Simulation summary

| Compound | Symmetry | Case | Functional | Remark | Net spin on the atom (in its Voronoi cell) [electrons] |
|---|---|---|---|---|---|
| 4H-SiC | - | O interstitial, 4H polytype, charge -1, spin 1/2, about Cs symmetry, nucleus: C with 4 Si at 1.89 to 1.90 Å, 3.52 Å from the atom with the most spin, mean of 2 alike | r2SCAN on HSE06 geometries | this charge is never the stable one; probably depends on the cell's size | 0.008 |
| diamond cubic Si | - | divacancy, charge -1, spin 1/2, about Cs symmetry, nucleus: Si with 3 Si at 2.34 to 2.35 Å, with the most spin | DD-PBE0 on HSE06 geometries | the ground state is unsure; may not be the lowest state of this charge; may be spin-contaminated; not the lowest state that a search found | 0.320 |
| β-Si3N4 | #176 | Ta-on-Si substitution, charge 0, spin 1/2, about Cs symmetry, nucleus: Ta with 5 N at 1.94 to 2.73 Å, part of the defect and with the most spin | r2SCAN on HSE06 geometries | - | 0.604 |
| HfO2 | Pca21 | vacancy of O next to a vacancy of O, charge -1, spin 1/2, on the O site with 4 Hf at a mean 2.18 Å and the O site with 4 Hf at a mean 2.18 Å, about C1 symmetry, nucleus: Hf with 7 O at 2.03 to 2.26 Å, 3.48 Å from the atom with the most spin | DD-PBE0 on HSE06 geometries | this charge is never the stable one; the electron may be partly the host's own | 0.011 |